crystal  space group  method  result
K3Au3Sb2  No. 166  HSEsol  formation energy from the elements -0.48 eV/atom
CsRbKTe3  No. 38  DD-r2SCANH with spin-orbit coupling  calculated band-gap energy 1.73 eV